Computed values

- Nb4NiAs [P4/mcc], Ta substituting for Nb, 1 in 16: DFT-PBEsol electronic density of states near the Fermi level (within about 0.4 eV) 0.868 states/eV per atom
- CaGa3Al [No. 107], neutral vacant Al site (Va_Al), 25-atom supercell: DFT-PBEsol electronic density of states near the Fermi level (within about 0.4 eV) 0.331 states/eV per atom
- Ni2Se3 [No. 167], neutral Se self-interstitial (Se_i), 30-atom supercell: vdW-DF-cx electronic density of states near the Fermi level (within about 0.4 eV) 0.637 states/eV per atom
- La5Ga2 [No. 15]: mBEEF electronic density of states near the Fermi level (within about 0.4 eV) 1.174 states/eV per atom
- NbNiSi [No. 74], neutral vacant Nb site (Va_Nb), 36-atom supercell: DFT-PBEsol electronic density of states near the Fermi level (within about 0.4 eV) 0.660 states/eV per atom
- TiNbAu [P4/nmm]: DFT (r2SCAN) electronic density of states near the Fermi level (within about 0.4 eV) 0.861 states/eV per atom
- RuCo2Ni2Al5 [No. 8], Ag substitutional on Co (Ag_Co) (14-fold site), substituted fraction x = 1/6: DFT-PBEsol electronic density of states near the Fermi level (within about 0.4 eV) 0.484 states/eV per atom, spin polarization P close to the Fermi level -3.91 %, M_tot per cell 3.129 μ_B, maximum local spin moment 0.599 μ_B
- V5Mo [No. 164], Nb substitutional on vanadium (Nb_V) (site 1 of 3), substituted fraction x = 1/30: HSEsol (remark: doubtful: it relaxed to a cell whose proportions differ from the given one's by over 8%) electronic density of states near the Fermi level (within about 0.4 eV) 0.881 states/eV per atom
- Ni6Zn2C [No. 225]: HISS electronic density of states near the Fermi level (within about 0.4 eV) 0.145 states/eV per atom
- Cd4SnS5 [No. 139], neutral vacant Cd site (Va_Cd) (site 2 of 2), 50-atom supercell: r2SCAN+D3(BJ)-ATM electronic density of states near the Fermi level (within about 0.4 eV) 0.110 states/eV per atom
- Ba4Ir2O9 [No. 164]: v2-sregTM electronic density of states near the Fermi level (within about 0.4 eV) 0.364 states/eV per atom, spin polarization P close to the Fermi level -40.97 %, maximum local spin moment 1.130 μ_B
- Sc2Mn3Fe [No. 194]: DFT-PBEsol electronic density of states near the Fermi level (within about 0.4 eV) 1.119 states/eV per atom, spin polarization P close to the Fermi level 3.39 %, maximum local spin moment 0.970 μ_B
- Sc2MoGa5 [No. 107], neutral vacant Mo site (Va_Mo), 32-atom supercell: N12 electronic density of states near the Fermi level (within about 0.4 eV) 0.459 states/eV per atom
- MgCu2Zn4 [No. 139], neutral vacant Cu site (Va_Cu), 28-atom supercell: DFT (r2SCAN) electronic density of states near the Fermi level (within about 0.4 eV) 0.294 states/eV per atom
- La2YSb2 [No. 127]: optB88-vdW electronic density of states near the Fermi level (within about 0.4 eV) 0.943 states/eV per atom
- Pt5Ni3 [P4/mmm]: DFT (LDA) electronic density of states near the Fermi level (within about 0.4 eV) 1.628 states/eV per atom, spin polarization P close to the Fermi level -19.81 %, maximum local spin moment 0.541 μ_B
- ZrNbAl4 [F-43m]: OFR2 electronic density of states near the Fermi level (within about 0.4 eV) 0.417 states/eV per atom
- HfTaC2 [No. 156], Mn substitutional on Hf (Mn_Hf) (site 1 of 3), substituted fraction x = 1/9: DFT-PBEsol (remark: doubtful: the cell isn't fully relaxed) electronic density of states near the Fermi level (within about 0.4 eV) 0.282 states/eV per atom, spin polarization P close to the Fermi level -3.73 %, M_tot per cell 1.864 μ_B, maximum local spin moment 2.107 μ_B
- Nb2MoReSe8 [No. 25], In substitutional on Mo (In_Mo), substituted fraction x = 1/4: rVV10 electronic density of states near the Fermi level (within about 0.4 eV) 0.480 states/eV per atom
- Ta2MoMn [No. 123], Zr substitutional on Ta (Zr_Ta), substituted fraction x = 1/16: N12 electronic density of states near the Fermi level (within about 0.4 eV) 0.694 states/eV per atom
- Cu3Sn [No. 194]: DFT-PBEsol electronic density of states near the Fermi level (within about 0.4 eV) 0.262 states/eV per atom
- Tl5Te3 [I4/mcm], P substituting for Te (10-fold site), 1 in 12: DFT-PBEsol electronic density of states near the Fermi level (within about 0.4 eV) 0.394 states/eV per atom
- Sr3Al2SnO9 [P-3m1], neutral Sr vacancy (site 2 of 2), 45-atom cell: DFT-PBEsol electronic density of states near the Fermi level (within about 0.4 eV) 0.704 states/eV per atom
- PdNi7 [No. 123]: DFT (LDA) electronic density of states near the Fermi level (within about 0.4 eV) 1.494 states/eV per atom, spin polarization P close to the Fermi level -61.96 %, maximum local spin moment 0.687 μ_B